Simulation summary

[DFT-r2SCAN] Pd3Te2 (Ibam), (010)-oriented surface, t_film = 5.5 Å: mean NN distance = 2.655 Å, slab thickness between the outermost nuclei = 3.315 Å, smallest interatomic separation = 2.639 Å
[DFT-r2SCAN] Ti2TaGe (P4/mmm), (110)-oriented surface, t_film = 9.4 Å: mean NN distance = 2.713 Å, slab thickness between the outermost nuclei = 7.618 Å, smallest interatomic separation = 2.675 Å
[DFT-r2SCAN] InAlPSb (P3m1), (11-20)-oriented surface, t_film = 4.2 Å: mean NN distance = 2.428 Å, slab thickness between the outermost nuclei = 2.884 Å, smallest interatomic separation = 2.300 Å
[DFT-r2SCAN] BaPdGe (P213), (001) surface, 10.1 Å film: mean NN distance = 2.659 Å, slab thickness between the outermost nuclei = 8.587 Å, smallest interatomic separation = 2.384 Å
[DFT-r2SCAN] Rh6Zn5B (Immm), (001)-oriented surface, t_film = 6.1 Å: mean NN distance = 2.414 Å, slab thickness between the outermost nuclei = 4.651 Å, smallest interatomic separation = 2.255 Å
[DFT-HSE06] Cd2Hg2ZnS5 (Cm), (010)-oriented surface, t_film = 4.1 Å: mean NN distance = 2.383 Å, slab thickness between the outermost nuclei = 2.631 Å, smallest interatomic separation = 2.258 Å
[DFT-r2SCAN] Ru2AlP (Cmcm), (100) surface, 7.7 Å film: mean NN distance = 2.317 Å, slab thickness between the outermost nuclei = 6.681 Å, smallest interatomic separation = 2.201 Å
[DFT-PBEsol] RbIn4I5, (100) film, about 11 Å thick ({310} on the underlying cubic axes), with Au for the outermost In: mean NN distance = 2.970 Å, height difference Δz between the highest and lowest atoms = 9.361 Å, substituent–host nearest-neighbor distance in the film = 2.578 Å
[DFT-PBEsol] CoNi (P-6m2), (11-20) surface, 3.7 Å film: mean NN distance = 2.322 Å, slab thickness between the outermost nuclei = 2.323 Å, smallest interatomic separation = 2.248 Å
[DFT-HSE06] CsLuTe2 (R-3m), (11-20) surface, 4.4 Å film: mean NN distance = 3.169 Å, slab thickness between the outermost nuclei = 2.965 Å, smallest interatomic separation = 2.913 Å
[DFT-PBEsol] Ba2Ag, (100) surface slab, ca. 12 Å thick, outermost silver exchanged for copper: mean NN distance = 3.181 Å, height difference Δz between the highest and lowest atoms = 10.12 Å, substituent–host nearest-neighbor distance in the film = 2.767 Å
[DFT-r2SCAN] SrRhGa3 (I4mm), (100) surface, 8.7 Å film: mean NN distance = 2.604 Å, slab thickness between the outermost nuclei = 7.371 Å, smallest interatomic separation = 2.375 Å
[DFT-HSE06] Li3ClI2 (Imm2), (100)-oriented surface, t_film = 8.6 Å: mean NN distance = 2.445 Å, slab thickness between the outermost nuclei = 6.985 Å, smallest interatomic separation = 2.262 Å
[DFT-PBEsol] Mg2HfZn3, (101) film, about 12 Å thick ({310} on the underlying cubic axes), with In for the outermost Mg: mean NN distance = 2.792 Å, height difference Δz between the highest and lowest atoms = 11.37 Å, substituent–host nearest-neighbor distance in the film = 2.884 Å
[DFT-r2SCAN] BiSb3Te6 (Imm2), (100)-oriented surface, t_film = 4.3 Å: mean NN distance = 2.799 Å, slab thickness between the outermost nuclei = 4.465 Å, smallest interatomic separation = 2.715 Å
[rVV10] HfTiSnS6 (R3), two-dimensional crystal, 1 monolayer: mean NN distance = 2.486 Å, height difference Δz between the highest and lowest atoms = 2.910 Å, a-axis length = 6.288 Å
[r2SCAN+D3(BJ)] 1T-titanium disulphide, two-dimensional crystal, number of layers: 3: mean NN distance = 2.417 Å, height difference Δz between the highest and lowest atoms = 14.25 Å, average spacing between adjacent layers = 5.716 Å
[DFT-r2SCAN] BaGa2Si2 (Cmcm), (100)-oriented surface, t_film = 6.4 Å: mean NN distance = 2.610 Å, slab thickness between the outermost nuclei = 4.574 Å, smallest interatomic separation = 2.400 Å
[DFT-r2SCAN] MgSc5Se6 (C2/m), (010)-oriented surface, t_film = 5.7 Å: mean NN distance = 2.651 Å, slab thickness between the outermost nuclei = 3.976 Å, smallest interatomic separation = 2.561 Å
[DFT-r2SCAN] W2Mo (I4/mmm), (100)-oriented surface, t_film = 11.0 Å: mean NN distance = 2.672 Å, slab thickness between the outermost nuclei = 9.216 Å, smallest interatomic separation = 2.624 Å
[DFT-r2SCAN] SrZnSn2 (P21/m), (010) surface, 9.0 Å film: mean NN distance = 2.861 Å, slab thickness between the outermost nuclei = 7.503 Å, smallest interatomic separation = 2.641 Å
[DFT-r2SCAN] LaIrSn3 (I4mm), (100)-oriented surface, t_film = 9.5 Å: mean NN distance = 2.749 Å, slab thickness between the outermost nuclei = 7.903 Å, smallest interatomic separation = 2.542 Å
[DFT-HSE06] K2LiGaAs2 (Cmce), (110) surface, 14.4 Å film: mean NN distance = 2.765 Å, slab thickness between the outermost nuclei = 13.13 Å, smallest interatomic separation = 2.328 Å
[DFT-HSE06] barite (barium sulphate), (100)-oriented surface, t_film = 4.4 Å: mean NN distance = 1.677 Å, slab thickness between the outermost nuclei = 3.902 Å, smallest interatomic separation = 1.458 Å
[DFT-r2SCAN] Pb2O3 (dilead trioxide) (P2_1/c), (001)-oriented surface, t_film = 14.4 Å: mean NN distance = 2.149 Å, slab thickness between the outermost nuclei = 13.48 Å, smallest interatomic separation = 2.013 Å
[DFT-r2SCAN] ordered Ba0.5Sr0.5Au2 (P6/mmm), (11-20)-oriented surface, t_film = 9.5 Å: mean NN distance = 2.945 Å, slab thickness between the outermost nuclei = 7.139 Å, smallest interatomic separation = 2.722 Å
[DFT-r2SCAN] Hf2VC3 (I4/mmm), (110) surface, 9.0 Å film: mean NN distance = 2.125 Å, slab thickness between the outermost nuclei = 6.852 Å, smallest interatomic separation = 1.934 Å
[DFT-r2SCAN] Co4NiAl5 (P4/mmm), (110)-oriented surface, t_film = 4.0 Å: mean NN distance = 2.441 Å, slab thickness between the outermost nuclei = 2.157 Å, smallest interatomic separation = 2.437 Å
[DFT-HSE06] Rb3Li2I5 (Immm), (010) surface, 6.1 Å film: mean NN distance = 3.178 Å, slab thickness between the outermost nuclei = 3.459 Å, smallest interatomic separation = 2.774 Å
[DFT-HSE06] CsAcS2 (R3m), (11-20)-oriented surface, t_film = 8.8 Å: mean NN distance = 2.974 Å, slab thickness between the outermost nuclei = 7.278 Å, smallest interatomic separation = 2.799 Å
[DFT-r2SCAN] Sc4FeBi (C2/c), (010)-oriented surface, t_film = 12.4 Å: mean NN distance = 2.652 Å, slab thickness between the outermost nuclei = 9.985 Å, smallest interatomic separation = 2.481 Å
[DFT-r2SCAN] Ta8Zn (I4/mmm), (110) surface, 13.6 Å film: mean NN distance = 2.778 Å, slab thickness between the outermost nuclei = 11.23 Å, smallest interatomic separation = 2.757 Å